| Crystal | Space group | System | Method | Remark | Result |
|---|---|---|---|---|---|
| single gas-phase pair of neutral Ti and Zr atoms | - | lowest-energy spin-unrestricted solution found | scalar-relativistic Hartree-Fock | unlike r2SCAN's | N_α − N_β at R = 0.3 Å 4; N_α − N_β at R = 1.2 Å 2; N_α − N_β at R = 1.3 Å 2; N_α − N_β at R = 1.4 Å 2; N_α − N_β at R = 1.5 Å 2; N_α − N_β at R = 1.6 Å 2 |
| amorphous InGaZnO4 (cooled at 270 K/ps) | - | O atom (bonded to 2 Ga and 1 Zn; 2.75 Å from the defect) at an O vacancy holding two H (charge 0; as two H on metals; the missing O was bonded to 2 In and 2 Ga; nearest metals Ga at 1.8 Å, In at 2.1 Å, Ga at 2.4 Å, In at 2.5 Å and In at 3.6 Å) | LAK on r2SCAN geometries | such values missed their lab check; a learned potential made the glass | ¹⁷O quadrupole coupling C_Q (eQV_zz/h) -4.02 MHz |
| Cl-covered Si(001)-2×1 with rebonded SB steps | - | reaction SiH4(g) + Cl* → H* + SiH3Cl(g) (exchange with a surface group; the two bonds swap partners) at a surface Si atom that is rebonded to a step, 4.73 nm² cell | rev-vdW-DF2//r2SCAN+rVV10 | not checked against measurements | E_a from the adsorbed state 1.55 eV; transition-state energy relative to the separated reactants 1.31 eV; reverse barrier from the adsorbed products 1.33 eV; overall reaction barrier, maximum energy rise from any state to a subsequent state, including product desorption 1.55 eV |
| AlN(10-10) with all Al on-top sites singly occupied by NH2 and all N on-top sites by H | - | band of the symmetric N-H stretch of NH2 bonded to Al and Hf (one mode per cell) at the reacting site after the step N-H* + HfCl4 → N-HfCl3* + HCl, computational cell 0.9 nm² in area | r2SCAN+rVV10 | the product may have lower forms | average length of the bonds undergoing the stretching vibration 1.021 Å |
| zinc blende AlN doped with 25% Nd on the cation sites | - | relaxed lattice parameters and positions (zero stress), one Al36Nd12N48 SQS, no configurational averaging | r2SCAN+rVV10 | - | volume per cation site 24.76 Å3 |
| the reaction Rh(PF3)4* → Rh(PF3)3* + PF3* on Al/Rh-terminated RhAl(110) | - | - | rev-vdW-DF2 | this method puts whole depositions too far uphill | reaction energy at infinite separation of the adsorbed species -1.86 eV |
| Cr-for-Ga substitution at the (10-10) 180° domain wall of wurtzite-structure GaN | - | IDB*-type inversion domain wall (zigzag), defect in the 0 charge state, areal defect density 1/99 Å⁻² | PBEsol on r2SCAN+rVV10 geometries | not checked against measurements | domain-wall binding energy of the defect (positive = bound) 0.266 eV; energy difference between the two domains (absolute value) 0.000 eV |
| pristine molybdenum (110) substrate | - | C atom (bonded to 3 H and Ga, and to Mo of the surface; one of 3 alike) of intact adsorbed GaMe3, adsorbate coverage of 0.89 per nm² | r2SCAN+rVV10 | at best metastable, as a reacted form is lower | d_min(C–H) 1.09 Å; distance from C to its farthest bonded H neighbor 1.12 Å; bond distance R(C–Ga) 2.01 Å; C–Mo bond length to the surface 2.69 Å; vertical distance above the highest heavy atom of the adsorbate-free surface 2.8 Å |
| alpha-quartz SiO2 | P3_221 | silicon-site carbon, charge +1, spin 1/2, about C1 symmetry, nucleus: Si with 4 O at 1.60 to 1.66 Å, 1.66 Å from the atom with the most spin | r2SCAN on HSE06 geometries | the isotropic part lacks core polarization | isotropic ²⁹Si hyperfine parameter A_iso 40.8 MHz; anisotropic HF interaction constant b for ²⁹Si (defined by A∥ = a + 2b) -0.77 MHz |
| amorphous In-Ga mixed oxide with a molar In-to-Ga ratio of 1:2 | - | Ga atom (bonded to 5 O; 2.70 Å from the defect) at interstitial H (charge -1; as a hydroxyl; nearest metals Ga at 2.3 Å, Ga at 2.6 Å, Ga at 2.7 Å, In at 2.8 Å and Ga at 3.1 Å) | HSE06 on r2SCAN geometries | such values missed their lab check; a learned potential made the glass; metals trap two of the electrons, and in HSE06 such forms are almost never as stable as charge +1; includes a lasting rearrangement of the glass | ⁷¹Ga quadrupole coupling C_Q (eQV_zz/h) -16.9 MHz |
| a-Si3N4 with an areal density of 4.3 per nm² for NH2 and 4.3 per nm² for NH | - | bis(2,4-dimethylpentadienyl)ruthenium adsorbed on a full inhibitor layer of acetylacetone (enol) (bound by Hacac + NH2* → C5H7O2* + NH3; 3.4 per nm²), surface cell area 1.16 nm², p = 10 Pa | transition-state theory on HSE06-D3(BJ)//r2SCAN+rVV10 | not checked against measurements; one patch of a glass that a learned potential made; the slab has a lower form; with estimated vibrations | log10 of the equilibrium fractional coverage by the intact molecule at 250 °C, ignoring reactions -9.0 |
| SiH3OCH(CH2N(CH3)2)(CH3) adsorbed on Ni-terminated δ-Ni2Si(100) (axes b < a < c) | - | - | detailed balance with unit sticking on RPBE//rev-vdW-DF2 | the same calculation in rev-vdW-DF2 missed its lab check on binding energies; some starts fell apart, so it may be short-lived | log10 of the desorption rate constant in s⁻¹ at 200 °C 4.1; log10 of the desorption rate constant in s⁻¹ at 300 °C 6.8; log10 of the desorption rate constant in s⁻¹ at 400 °C 8.6 |
| a (001) superlattice of rutile TiO2 and GeO2 | - | 3 and 3 cation planes in turn, stress-free, space group Amm2 | r2SCAN+rVV10 | not checked against measurements | O weight at the valence band maximum (VBM) 0.99; Ti contribution to the conduction band minimum 0.86; Ge contribution to the conduction band minimum 0.07; O contribution to the conduction band minimum 0.06 |
| tetragonal (P42/nmc) ZrO2 with Y on 6.25% of the cation sites and Nb on 6.25% of the cation sites | - | stress-free, one quasi-random Zr28Y2Nb2O64 cell | DFT (LDA) | not checked against measurements | mean high-frequency relative permittivity 5.60 |
| Si–N bond-breaking reaction between OH⁻ and a cluster mimicking silicon nitride (Si(NHSiH3)F2-NHSiH3) under aqueous conditions | - | extra explicit waters: 3, etchant: 1 M, mechanism: associative | ωB97M-V/SMD//B3LYP-D4 | this method missed its lab check | relative electronic energy of the pre-reactive complex (separated reactants set to zero) -43.9 kJ/mol; TS1 electronic energy relative to infinitely separated reactants (Si-O bond forming, H transferring) -24.3 kJ/mol; electronic energy of INT1 (adduct) relative to the isolated reactants -134.7 kJ/mol; electronic energy of the second transition state (hydrogen transfer) with respect to the isolated reactants -67.7 kJ/mol; relative electronic energy of the second intermediate (adduct, separated reactants set to zero) -75.7 kJ/mol; electronic energy at the third saddle point (breaking Si···N bond, transfer of H) with the separated reactants taken as zero -68.5 kJ/mol |
| non-polar orthorhombic (Pbcn) HfO2 with In on 12.5% of the cation sites and Nb on 12.5% of the cation sites | - | stress-free, one quasi-random Hf24In4Nb4O64 cell | r2SCAN+rVV10 | - | effective coordination number of In 5.8; average first-shell bond length of In 2.148 Å; effective coordination number of Hf 5.8; average first-shell bond length of Hf 2.078 Å; effective coordination number of Nb 5.5; average first-shell bond length of Nb 1.977 Å |
| tetragonal Ca2Cu6P5 | I4/mmm | r2SCAN-optimized geometry | LAK + Boltzmann transport with a constant relaxation time | the same calculation in r2SCAN missed its lab check on Hall coefficients for a constant mean free path | initial slope dρ_H/dB of the ordinary Hall resistivity for B ∥ a at 295 K (negative if electron-like) 5.85 ×10⁻¹⁰ m³/C; R_H (ordinary, B → 0, B ∥ c, T = 295 K, negative if electron-like) 3.95 ×10⁻¹⁰ m³/C; orientationally averaged weak-field ordinary Hall coefficient at 295 K 5.22 ×10⁻¹⁰ m³/C |
| cubic PtCu3 | Pm-3m | - | PBEsol + Boltzmann transport with electron-phonon scattering | the same calculation in r2SCAN missed its lab check on Hall coefficients for a constant mean free path | ordinary low-field Hall coefficient R_H at 295 K (negative for electrons) -0.192 ×10⁻¹⁰ m³/C; 295 K carrier Hall mobility (phonon scattering only) 5.8 cm²/(V s) |
| loss of H⁻ from Si2H5Cl on gas-phase electron attachment to leave neutral SiH3SiHCl | - | parent molecule: chlorodisilane | B2GP-PLYP-D3(BJ)//ωB97X-D3(BJ) | not checked against measurements | E_th (thermochemical, 0 K) 3.16 eV |
| clean (0001) surface of ruthenium | - | reaction Hf(NMe2)4 → C8H23HfN4* + H* (by C-H scission; Hf(NMe2)4 = tetrakis(dimethylamido)hafnium) at a full inhibitor layer of hexanethiol (bound by HexSH → C6H13S* + ½ H2; 5.7 per nm²), surface cell area 1.57 nm², p = 10 Pa | transition-state theory on rev-vdW-DF2//r2SCAN+rVV10 | not checked against measurements; from a constrained structure, not a true saddle; the final products' energy is unknown; with estimated vibrations | log10 of the net rate per site in s⁻¹ at 150 °C, for this reaction in the absence of competing ones -93.8; log10 of the net rate per site in s⁻¹ at 250 °C, for this reaction in the absence of competing ones -77.1; log10 of the net rate per site in s⁻¹ at 350 °C, for this reaction in the absence of competing ones -65.8 |
| amorphous Ta2O5 surface bearing 4.7 OH groups per nm² | - | methoxo(methyl)bis(methylcyclopentadienyl)hafnium adsorbed, surface cell area 1.27 nm², p = 10 Pa | transition-state theory on HSE06-D3(BJ)//r2SCAN+rVV10 | not checked against measurements; one patch of a glass that a learned potential made; the adsorbed molecule has a nearly broken bond; the slab has a lower form | log10 of the equilibrium fractional coverage by the intact molecule at 250 °C, ignoring reactions 0.0 |
| hydroxylated α-Al2O3(0001) with 15.3 × 10¹⁴ bridging OH cm⁻² and 4.4 × 10¹⁴ adsorbed HF cm⁻² | - | reaction HF(g) → HF(surface, split or whole), periodic surface cell, 1.37 nm² in area | r2SCAN+rVV10 | not checked against measurements; a rebuilt layer, which a real surface needn't reach | avg. reaction energy, zero to current coverage -1.35 eV; mean energy of reaction for raising the coverage from 2.9 per nm² to this value -1.32 eV |
| amorphous HfO2 surface bearing 6.7 OH groups per nm² | - | reaction O-H* + HfI4 → O-HfI3* + HI at a full inhibitor layer of butanethiol (bound by BuSH + OH* → C4H9S* + H2O; 3.3 per nm²), less one molecule per cell,, 1.19 nm² of surface per supercell | r2SCAN+rVV10 | an unconfirmed saddle; one patch of a glass that a learned potential made | reacting H···I separation at the transition state 1.73 Å; reacting Hf···O separation at the transition state 1.91 Å; reacting O···H separation at the transition state 1.55 Å; reacting Hf···I separation at the transition state 3.43 Å |
| Ir | Fm-3m | randomly placed P atoms on Ir sites, 5.8 per 100 lattice sites, atoms at rest, averaged over directions | r2SCAN + Kubo-Greenwood on PBEsol geometries | not checked against measurements; spin-orbit coupling, which is left out, would probably raise it | ρ_0 30.4 uOhm cm; concentration-normalised residual resistivity of the defects 5.3 μΩ cm per % of sites |
| non-crystalline In–Ga–Zn oxide with [In]:[Ga]:[Zn] = 3:1:2 | - | O atom (bonded to 2 In, 1 Ga and 1 Zn; 3.39 Å from the defect) at an O vacancy (charge +2; the missing O was bonded to 2 In and 1 Ga; nearest metals Ga at 2.4 Å, In at 2.6 Å, Ga at 3.2 Å, In at 3.3 Å and Zn at 3.4 Å) | DFT (r2SCAN) | such values missed their lab check; a learned potential made the glass | ¹⁷O quadrupole coupling C_Q (eQV_zz/h) -1.56 MHz; electric field gradient asymmetry parameter 0.16 |
| zinc-blende Si0.5Ge0.5 | - | zirconium diffusing interstitially, an ordered alloy, path: the lowest for long-range travel, charge 0 | DFT (r2SCAN) | a doubtful electronic state; not checked against measurements | migration energy E_m at ΔV/V_0 = -1.5% (hydrostatic) 2.166 eV; migration energy E_m at ΔV/V_0 = +1.5% (hydrostatic) 1.982 eV; diffusion barrier with -2% equibiaxial strain applied in the (001) plane (most favourable orientation) 2.136 eV; diffusion barrier with +2% equibiaxial strain applied in the (001) plane (most favourable orientation) 1.837 eV; E_m under [110] uniaxial stress at -1% strain (most favourable orientation) 2.036 eV; E_m under [110] uniaxial stress at +1% strain (most favourable orientation) 1.962 eV |
| (211) tetragonal CuAl2 surface | I4/mcm | outer planes as cut: Al/Cu/Cu/Al at depths of 0.0/0.2/1.4/1.6 Å, axes: 6.0 × 6.0 × 4.9 Å | optB88-vdW//rev-vdW-DF2 | not checked against measurements; the surface reconstructs far from this termination | work function Φ 4.6 eV |
| second transition state in the aqueous cleavage of the Si-O bond of Si(OH)3-OSiH3 (a cluster model of SiO2) by H2O2 (keeping its O-O bond) | - | 3 further explicit waters, etchant at 1 mol/L, associative path; at this point: Si-O breaks and H transfer | ωB97M-V/SMD//B3LYP-D4 | - | Wiberg bond order between the central Si and the leaving O 0.15; partial charge on the central Si from IAO population analysis 1.93 e; IAO charge on the leaving O -0.89 e |
| orthorhombic Zr3Cu4Si4 | Immm | structure optimized with r2SCAN, axes chosen so that c > b > a | r2SCAN + SOC + Boltzmann transport with a constant relaxation time | the same calculation in r2SCAN missed its lab check on Hall coefficients for a constant mean free path | initial slope dρ_H/dB of the ordinary Hall resistivity for B ∥ a at 295 K (negative if electron-like) -0.555 ×10⁻¹⁰ m³/C; weak-field ordinary Hall coefficient at 295 K with the magnetic field along the b axis 4.09 ×10⁻¹⁰ m³/C; R_H (ordinary, B → 0, B ∥ c, T = 295 K, negative if electron-like) 8.00 ×10⁻¹⁰ m³/C; orientationally averaged weak-field ordinary Hall coefficient at 295 K 3.85 ×10⁻¹⁰ m³/C |
| the seventh intermediate in the aqueous cleavage of the Si-N bond of Si(NH2)2F-NHSiH3 (a cluster model of silicon nitride) by F⁻ | - | 6 further explicit waters, etchant at 1 mol/L, associative path; at this point: adduct | ωB97M-V/SMD//B3LYP-D4 | - | Wiberg bond order between the central Si and the leaving N 0.43; partial charge on the central Si from IAO population analysis 1.83 e; IAO charge on the leaving N -0.96 e; Si–O Wiberg index for the newly created bond 0.76 |
| aqueous cleavage of the Si-N bond of SiF3-NHSiH3 (a cluster model of silicon nitride) by water (helped by acetic acid) | - | extra explicit waters: 3, etchant: 1 M, mechanism: associative | ωB97M-V/SMD//B3LYP-D4 | this method missed its lab check; no saddle was found, so a constrained structure stands in for it | ΔG‡(TS1) vs. separated reactants (Si–O formation, 25 °C) 24.7 kJ/mol; Gibbs free energy of the fourth transition state (Si-N bond cleavage) relative to the separated reactants at 25 °C -2.8 kJ/mol |
| a Si dangling bond (backed by three C) near the interface of SiO2 on the polar faces of 4H-SiC | - | 0.8 Å into the 4H-SiC from interface 1, the Si face, (0001), of 4H-SiC against SiO2, total charge 0, reaction: Si• + NH3 → Si-NH2 + H | DFT (r2SCAN) | one path at one site in one model; an end point may not be fully relaxed; more than one step, with one saddle converged; the path dips below its start; only H's modes are counted; not checked against measurements | ΔZPE of the forward barrier for H -0.195 eV; zero-point vibrational energy (ZPVE) correction to the forward barrier height, deuterium case -0.138 eV; zero-point contribution to the barrier of the back reaction with hydrogen 0.015 eV; zero-point energy correction to the reverse barrier for deuterium 0.011 eV; reaction-energy shift from zero-point motion for ¹H -0.210 eV; ZPE correction to ΔE_rxn with D in place of H -0.149 eV |